Computed values

[LDA] Cs2GeF2Cl4 (I4/mmm), (100) surface, 3.5 Å film (remark: doubtful: it includes the strain energy of another functional's geometry): surface energy σ = 0.20 J/m^2
[HSE06] LaPd4Sn2 (I4/mcm), (101) surface plane, d_slab = 5.8 Å (remark: doubtful: it includes the strain energy of another functional's geometry): surface energy σ = 1.11 J/m^2
[r2SCAN+D3(BJ)-ATM+SOC] In2PSb (C2), (100) surface plane, d_slab = 10.9 Å (remark: doubtful: it includes the strain energy of another functional's geometry): surface energy σ = 0.65 J/m^2
[r2SCAN] CdO (cadmium oxide) (P63/mmc), (10-10) surface plane, d_slab = 10.0 Å: surface energy σ = 0.87 J/m^2; vs experiment: CdO (Fm-3m): mean surface energy 0.5 J/m² (rough surface enthalpy from heat of dissolution of powder, heat of solution calorimetry)